First-principles data

Ge1 O8 Ti3 (C2, #5) was studied in PBEsol, where its volume per atom equals 23.4 Å³ per atom.
Within r2SCAN, Y2ScInN4 (R3m) (-4.5% biaxial strain in the (0001) plane) is found to have a m_e* of 0.36 mₑ.